Calculated properties

rev-vdW-DF2//r2SCAN+rVV10 predicts that the reaction [C4H10O3P]* + Ru(tmm)(CO)3 → [C4H10O3P]Ru(tmm)(CO)2* + CO (Ru(tmm)(CO)3 = tricarbonyl(trimethylenemethane)ruthenium) at a full inhibitor layer of butylphosphonic acid (bound by BuPO3H2 + OH* → PC4H10O3* + H2O; 3.4 per nm²), less one molecule per cell, on amorphous MoO₃ surface bearing 4.1 OH groups per square nanometer, a model of the native oxide on Mo metal (1.46 nm² surface unit cell) (remark: not checked against measurements; its electronic state is in doubt; may be too low, as electrons probably enter the slab's coarsely sampled conduction band; one patch of a glass that a learned potential made; the reference layer relaxed to a lower form) has an adsorbed-product state energy with respect to the isolated reactants of 0.82 eV and a ΔE, separated reactants → separated products of 1.02 eV.

RPBE//r2SCAN+rVV10 gives the reaction RuCp2 → C10H9Ru* + H* (by C-H scission, with the H going to the surface's O; RuCp2 = bis(cyclopentadienyl)ruthenium) on W(110), with half a layer of O in threefold hollows (2×1) (1.13 nm² cell) (remark: not checked against measurements) an adsorbed-product state energy with respect to the isolated reactants of 1.26 eV.